Within r2SCAN, Fe4LaP12 (space group Im-3, no. 204) is found to have a mean phonon frequency (La) of 114 cm-1, a mean phonon frequency (Fe) of 287 cm-1 and a mean phonon frequency (P) of 320 cm-1.